Simulation summary

DFT-PBEsol gives YAuPd4 (F-43m, cubic) a lowest optical phonon at the zone centre (negative if imaginary) of 56.72 cm⁻¹.
RPA@r2SCAN gives RbKHgTe (F-43m, cubic) (remark: doubtful: it includes the strain energy of another functional's geometry) an energy of formation of -0.9 eV per atom.
DFT-PBEsol predicts that AuCu2Ag (P4/mmm, tetragonal) has a volume of 14 Å³ per atom.
PET-MAD-S 1.6 (machine-learned potential) predicts that CaMg5As4 (P-3m1, trigonal) (-1% biaxial strain in the (0001) plane) has a volume of 22 Å³ per atom.
DFT-PBEsol predicts that Na2HgSnSSe3 (Cm, monoclinic) has a mean distance from the Na site to its 4 nearest neighbours of 2.944 Å.
DD-RSH-CAM predicts that NF (P-1, triclinic) has a calculated smallest direct gap of 12.64 eV.
DFT-PBEsol gives ZrFe2Sn (Fm-3m, cubic) an energy of formation of -0.3 eV per atom.
DFT-r2SCAN gives HfTa2TiO8 (P2/m, monoclinic) (at 5 GPa) a volume of 12 Å³ per atom.
r2SCAN+SOC gives ScInSi2 (P-3m1) a density of states within about 0.2 eV of the Fermi level of 0.294 states/eV per atom.
DFT-PBEsol gives Y3GaSe2 (Immm, orthorhombic) (at 6 GPa) a volume of 22 Å³ per atom.
MACE-MPA-0 (machine-learned potential) gives K2Mn2STeSe (Cm, monoclinic) a shear modulus (Hill average) of 7.73 GPa, a Young's modulus (Hill average) of 20.26 GPa, a Poisson's ratio (Hill average) of 0.311, a longitudinal speed of sound in a polycrystal of 2.891 km/s, a transverse speed of sound in a polycrystal of 1.514 km/s and an elastic Debye temperature of 162.2 K.
PET-OMAD-S (machine-learned potential) predicts that MgHg4SeTe4 (Imm2) (remark: without LO-TO splitting) has a top optical phonon of 262 cm⁻¹.
rev-vdW-DF2 gives LiSbO2 (P4/nmm, tetragonal) (remark: without LO-TO splitting) a top optical phonon of 743 cm⁻¹.
TASK gives Cs2Zn2BiP (P-6m2, hexagonal) a reflectance at 589 nm of 24.10 %, a refractive index at 589 nm of 2.847, an extinction coefficient at 589 nm of 0.452, a refractive index at 193 nm of 1.713 and an extinction coefficient at 193 nm of 1.174.
DFT-PBEsol gives YRu2BP (Cmcm) a lattice constant a of 3.828 Å, a lattice constant b of 10.94 Å, a lattice constant c of 7.016 Å, a density of 7.525 g/cm³ and a mean distance to the nearest neighbour of 2.165 Å.
MACE-MPA-0 (machine-learned potential) gives SrCa7Ni4 (P1, triclinic) (+1.5% biaxial strain in the (100) plane) a volume of 30 Å³ per atom.
r2SCAN+rVV10 gives Mo2VPtSe8 (P2/m, monoclinic) (at 2 GPa) a calculated band gap of 0.0 eV.
DFT-PBEsol gives TaTi3 (I4/mmm, tetragonal) an elastic constant C13 of 135.3 GPa, an elastic constant C33 of 141.1 GPa, an elastic constant C44 of 70.76 GPa and a Poisson's ratio (Hill average) of 0.415.
DFT-HSE06 gives Pb7SnSe8 (Fm-3m, cubic) a calculated band gap of 0.4 eV.
r2SCAN+D4 gives C12H8N2O4 (P-1) (at 1 GPa) a calculated band gap of 2.5 eV.
DFT-r2SCAN gives MgHg3TeSe3 (Cm, monoclinic) (remark: doubtful: it includes the strain energy of another functional's geometry) an energy of formation of -0.5 eV per atom.
rVV10 predicts that C28H24N2O4S4 (P-1, triclinic) (at 0.5 GPa) (remark: doubtful: the cell isn't fully relaxed) has a calculated smallest direct gap of 1.167 eV.
MACE-MPA-0 (machine-learned potential) gives Ba2PdF6 (I4/mmm, tetragonal) (remark: doubtful: it relaxed to a cell whose proportions differ from the given one's by over 8%) an elastic constant C44 of 10.93 GPa, a Poisson's ratio (Hill average) of 0.364, a longitudinal speed of sound in a polycrystal of 3.522 km/s, a transverse speed of sound in a polycrystal of 1.627 km/s and an elastic Debye temperature of 212.7 K.
r2SCAN+D3(BJ) predicts that CaAt2 (P-3m1, trigonal) (+3% biaxial strain in the (0001) plane) has a mean electron mass of 0.22 electron masses.